a-SiO₂ with an OH site density of 4.1 sites/nm², reaction O-[C4H12NSi]* + CoCp2 → O-Co(C5H5)* + [C4H12NSi]C5H5 (CoCp2 = bis(cyclopentadienyl)cobalt) at a full inhibitor layer of bis(dimethylamino)dimethylsilane (bound by SiMe2(NMe2)2 + H* → SiC4H12N* + C2H7N; 2.1 per nm²), 1.45 nm² periodic slab, gas held at 10 Pa
functional: transition-state theory on HSE06-D3(BJ)//r2SCAN+rVV10
remark: not checked against measurements; from a constrained structure, not a true saddle; its electronic state is in doubt; one patch of a glass that a learned potential made; the slab has a lower form; with estimated vibrations
base-10 logarithm of the unimolecular rate constant from the adsorbed state in s⁻¹ at 250 °C: -26.8

Ru (0001), bare, reaction [C4H9S]* + RuCpEt(CO)2 → [C4H9S]Ru(C5H5)Et(CO)* + CO (RuCpEt(CO)2 = dicarbonyl(cyclopentadienyl)(ethyl)ruthenium) at a full inhibitor layer of butanethiol (bound by BuSH → C4H9S* + ½ H2; 5.7 per nm²), less one molecule per cell,, 1.57 nm² periodic slab, gas held at 10 Pa
functional: transition-state theory on optB88-vdW//r2SCAN+rVV10
remark: not checked against measurements; from a constrained structure, not a true saddle; with estimated vibrations
base-10 logarithm of the unimolecular rate constant from the adsorbed state in s⁻¹ at 250 °C: -14.8

amorphous Si₃N₄ with 4.3 NH₂ and 4.3 NH per 100 Å² of surface, reaction [C5H7O2]* + Mo(NMe2)4 → NMe2* + [C5H7O2]Mo(NMe2)3 (Mo(NMe2)4 = tetrakis(dimethylamido)molybdenum) at a full inhibitor layer of acetylacetone (enol) (bound by Hacac + NH2* → C5H7O2* + NH3; 3.4 per nm²), less one molecule per cell,, 1.16 nm² periodic slab, gas held at 10 Pa
functional: transition-state theory on HSE06-D3(BJ)//r2SCAN+rVV10
remark: not checked against measurements; from a constrained structure, not a true saddle; its edge-sharing tetrahedra may be unusually reactive; one patch of a glass that a learned potential made; the slab has a lower form; with estimated vibrations
base-10 logarithm of the unimolecular rate constant from the adsorbed state in s⁻¹ at 250 °C: -28.5

clean, unfunctionalized surface of amorphous Al₂O₃, reaction Hf(NMe2)4 → Hf(NMe2)3* + NMe2* (Hf(NMe2)4 = tetrakis(dimethylamido)hafnium) at a full inhibitor layer of (dimethylamino)trimethylsilane (bound by SiMe3(NMe2) → SiC4H12N* + CH3*; 0.9 per nm²), 1.11 nm² periodic slab, gas held at 10 Pa
functional: transition-state theory on optB88-vdW//r2SCAN+rVV10
remark: not checked against measurements; an unconfirmed saddle; one patch of a glass that a learned potential made; with estimated vibrations
base-10 logarithm of the unimolecular rate constant from the adsorbed state in s⁻¹ at 250 °C: -6.4

W (110), bare, reaction [S]* + Ru(tmm)(CO)3 → [S]Ru(tmm)(CO)2* + CO (Ru(tmm)(CO)3 = tricarbonyl(trimethylenemethane)ruthenium) at a full inhibitor layer of butanethiol (bound by BuSH → C4H9* + S* + ½ H2; 2.7 per nm²), less one molecule per cell,, 1.48 nm² periodic slab, gas held at 10 Pa
functional: transition-state theory on rev-vdW-DF2//r2SCAN+rVV10
remark: not checked against measurements; a lower path may exist; an upper limit; from a constrained structure, not a true saddle; the top may be a constrained point on the way into the layer; with estimated vibrations
base-10 logarithm of the unimolecular rate constant from the adsorbed state in s⁻¹ at 250 °C: -17.1

a-HfO₂ with an OH site density of 6.7 sites/nm², reaction [C4H9O3P]H* + MoO2Cl2 → [C4H9O3P]MoOCl2(OH)* at a full inhibitor layer of butylphosphonic acid (bound by BuPO3H2 + OH* → PC4H10O3* + H2O; 3.3 per nm²), less one molecule per cell,, 1.19 nm² periodic slab, gas held at 10 Pa
functional: transition-state theory on HSE06-D3(BJ)//r2SCAN+rVV10
remark: not checked against measurements; one patch of a glass that a learned potential made; with estimated vibrations
base-10 logarithm of the unimolecular rate constant from the adsorbed state in s⁻¹ at 400 °C: 1.6